Simulation summary

With r2SCAN, we obtain for the (100) surface of Rh3In5GaTe [Fmm2] (remark: on (100), C next to Rh, O to Ga and In) a dissociative adsorption barrier of gas-phase CO2 (r2SCAN) of 0.43 eV, an energy barrier for CO2 dissociation from the molecularly adsorbed state (r²SCAN) of 0.69 eV, an E_TS(CO2 dissociation, r²SCAN) of 0.43 eV and a r²SCAN co-adsorption energy of adjacent CO2 fragments of -0.65 eV. With r2SCAN, we obtain for the (100) surface of Ni3PtN [Pm-3m] (remark: on the NiPt side of (100), next to Ni and Pt) a dissociative adsorption barrier of gas-phase CO2 (r2SCAN) of 0.19 eV, an energy barrier for CO2 dissociation from the molecularly adsorbed state (r²SCAN) of 1.16 eV, an E_TS(CO2 dissociation, r²SCAN) of 0.19 eV and a r²SCAN co-adsorption energy of adjacent CO2 fragments of -0.15 eV. With r2SCAN, we obtain for the (20-1) surface of K4Bi2S [C2/m] (remark: on (20−1), C next to K, O to Bi and K) a dissociative adsorption barrier of gas-phase CO2 (r2SCAN) of 0.55 eV, an energy barrier for CO2 dissociation from the molecularly adsorbed state (r²SCAN) of 1.91 eV, an E_TS(CO2 dissociation, r²SCAN) of 0.55 eV and a r²SCAN co-adsorption energy of adjacent CO2 fragments of 0.44 eV. Calculations on Ga4In20PdRh11Te4 (301) [#38] with r2SCAN (remark: on the Ga side of (301), C next to Rh, O to Ga and In) yield a dissociative adsorption barrier of gas-phase CO2 (r2SCAN) of 0.59 eV, an energy barrier for CO2 dissociation from the molecularly adsorbed state (r²SCAN) of 0.77 eV, an E_TS(CO2 dissociation, r²SCAN) of 0.59 eV and a r²SCAN co-adsorption energy of adjacent CO2 fragments of -0.24 eV. Calculations on ordered Li2Rh2Pd4Ge1.5Si1.5 (100) [#12] with r2SCAN (remark: on (100), C next to Pd, O to Si) yield a dissociative adsorption barrier of gas-phase CO2 (r2SCAN) of 0.50 eV, an energy barrier for CO2 dissociation from the molecularly adsorbed state (r²SCAN) of 0.83 eV and an E_TS(CO2 dissociation, r²SCAN) of 0.50 eV. Calculations on GeLiPd4Si (112) [#123] with r2SCAN (remark: on (112), C next to Pd, O to Si) yield a dissociative adsorption barrier of gas-phase CO2 (r2SCAN) of 0.32 eV, an energy barrier for CO2 dissociation from the molecularly adsorbed state (r²SCAN) of 0.64 eV and an E_TS(CO2 dissociation, r²SCAN) of 0.32 eV. With r2SCAN, we obtain for BPd6 (001) [#31] (remark: on the B side of (001), C next to Pd, O to B) a dissociative adsorption barrier of gas-phase CO2 (r2SCAN) of 0.38 eV. Calculations on the (001) surface of MgNi26Pd2In8Ga3N8 [Pm] with r2SCAN (remark: on the MgNi2In3 side of (001), C next to Ni, O to Mg and Ni) yield a dissociative adsorption barrier of gas-phase CO2 (r2SCAN) of 0.14 eV, an energy barrier for CO2 dissociation from the molecularly adsorbed state (r²SCAN) of 0.75 eV and an E_TS(CO2 dissociation, r²SCAN) of 0.14 eV.